Crystal; Space group; Method; Elastic tensor component C33 [GPa]; Elastic tensor component C44 [GPa]; Polycrystalline Poisson's ratio ν (Hill average); Polycrystalline longitudinal elastic wave velocity vl [km s⁻¹]; vt (polycrystal) [km s⁻¹]; θD from elastic constants [K]
tetragonal Zr2Ti2PbSb; I4mm; PBEsol; 200.2; 55.10; 0.307; 4.812; 2.537; 308.6
hexagonal SrPt3In2; P6/mmm; PBEsol; 270.9; 53.68; 0.292; 4.074; 2.209; 268.3